Simulation summary

Q: What does TM give for CsCdBiBr6 [P312] (remark: doubtful)?
A: The electron band mass is 1.24 m_e.

Task: estimate the DFT (PBEsol) result for rhombohedral Ba2CdB2O6 [R-3m].
Answer: electron band mass 0.42 m_e

Task: estimate the HSE06 hybrid DFT result for trigonal BaLaO6I [P312] (at the lattice parameters of BaLuO6I).
Answer: electron band mass 0.62 m_e

Task: estimate the mBJ result for Sr2HfPtO6 [Fm-3m] (remark: doubtful).
Answer: electron band mass 0.47 m_e

Task: estimate the DFT (PBEsol) result for trigonal Mg5HgS4Te2 [P3m1].
Answer: electron band mass 0.18 m_e

Task: estimate the DFT (PBEsol) result for triclinic Zn6S2Te3Se [P1] (4 GPa).
Answer: electron band mass 0.12 m_e

Task: estimate the HSE06 hybrid DFT result for tetragonal CaAl2Se2S2 [P-4].
Answer: electron band mass 0.27 m_e

Q: What does rev-vdW-DF2 give for triclinic C12H12Cl4N2Ni [P-1]?
A: The electron band mass is 1.04 m_e.

Task: estimate the HSE06 hybrid DFT result for BaSiO3 [R-3m] (-1.5% biaxial strain in the (0001) plane).
Answer: electron band mass 0.42 m_e

Q: What does DFT (PBEsol) give for cubic KBaP [F-43m] (under biaxial strain of +2.4% in the (110) plane)?
A: The electron band mass is 0.25 m_e.

Q: What does MVS give for monoclinic C20H12F2N4O4 [Cc] (remark: doubtful: the cells may differ in a second way, such as a distortion that only some of them made, so their differences needn't come from the stated change)?
A: The electron band mass is 5.54 m_e.

Task: estimate the HSE06 hybrid DFT result for monoclinic CaO2 [C2/c] (remark: doubtful).
Answer: electron band mass 0.89 m_e